{"compound": "atomic oxygen on a Ru monolayer on Rh/Ru(0001)", "method": "BEEF-vdW (Quantum ESPRESSO, free layers: 2, k points: 12, layers: 4)", "O adsorption energy at 1/4 ML coverage [eV]": -2.78, "adsorbate-induced work function change at 1/4 ML [eV]": 0.31}
{"compound": "In substituting for Si in atomic plane 4 of the interface between amorphous Ti₀.₆₂(Si,Ge)0.38 and Si₀.₅Ge₀.₅ (site 1, coordinated by 2 Ge and 2 Si, sample 1)", "method": "HSE06 + SOC", "segregation energy relative to the bulk [eV]": -0.16, "ΔSBH for electrons [eV]": 0.518}
{"compound": "CO leaving (H3C)3Si-OCF", "method": "MP2 (Psi4, basis: jun-cc-pV(Q+d)Z)", "energy of reaction (Δ_rE) [eV]": -2.412}
{"compound": "Σ7(123) copper bicrystal interface with carbon incorporated interstitially at site 2", "method": "r2SCAN", "mean segregation energy ΔE_seg per point defect [eV]": -0.81, "grain boundary energy [J/m2]": 0.42, "volume expansion per unit boundary area [angstrom]": 0.395, "RA product [fΩ m²]": 0.541}
{"compound": "B dopant occupying Si site 4 in plane 2 of an amorphous Ti₀.₃₃Si₀.₆₇ contact to Si (1 Ti and 4 Si nearest neighbors, sample 1)", "method": "r²SCAN (our DFT code, unrelaxed)", "segregation energy relative to the bulk [eV]": -0.53, "ΔSBH for electrons [eV]": 0.240}
{"compound": "silicon atom jump along Si(0)-Si(II)-NH (NH substituted for O) at the interface between Si(001) and SiO₂ (model A, entry 21, with Si-Si distance 2.36 Å and Si-O-Si angle 139°)", "method": "HSE06", "site energy difference (final site minus initial site) [eV]": -0.480}
{"compound": "As dopant occupying Si site 1 in plane 1 of an amorphous Co₀.₅₀Si₀.₅₀ contact to Si (1 Co and 3 Si nearest neighbors, sample 2)", "method": "HSE06 + SOC", "segregation energy relative to the bulk [eV]": -0.99, "ΔSBH for electrons [eV]": -0.260}
{"compound": "O-covered Ir monolayer on Ir/Rh(111) under a strain of -3%", "method": "the mean of r²SCAN and BEEF-vdW", "O adsorption energy at 1/4 ML coverage [eV]": -1.42, "frequency of the oxygen vibration normal to the surface at 1/4 ML coverage [cm-1]": 529, "surface–subsurface layer swap energy with adsorbed O [eV/atom]": 0.00}
{"compound": "sample 2 of the junction between Si₀.₅Ge₀.₅ and amorphous Ti₀.₃₃(Si,Ge)0.67 with Sn in place of Ge (atomic layer 1, site 3, first coordination shell: 1 Ti, 2 Ge, 1 Si)", "method": "r2SCAN", "ΔV on dopant incorporation [Å³]": 4.20, "remaining energy difference once the dopant is removed [eV]": -0.0013, "magnitude of the residual volume change after removing the dopant [Å³]": 0.10}
{"compound": "P_Si in the film at the a-Ti₀.₅₀Si₀.₅₀/Si interface (wide sample 7, site 23, coordination: 7 Ti, 2 Si)", "method": "r2SCAN", "ΔV on dopant incorporation [Å³]": 0.153, "remaining energy difference once the dopant is removed [eV]": 0.00092, "magnitude of the residual volume change after removing the dopant [Å³]": 0.15}
{"compound": "As_Ge on the film side of the a-Ti₀.₅₀(Si,Ge)0.50/Si₀.₅Ge₀.₅ interface (site 3, coordinated by 1 Ti and 3 Si, sample 7)", "method": "r²SCAN (our DFT code, unrelaxed)", "segregation energy relative to the bulk [eV]": -0.93, "ΔSBH for electrons [eV]": -0.109}
{"compound": "a Σ13(510) grain boundary in Mo with C for its tight atom", "method": "r2SCAN", "mean segregation energy ΔE_seg per point defect [eV]": -1.45, "grain boundary energy [J/m2]": 1.03, "volume expansion per unit boundary area [angstrom]": 0.489}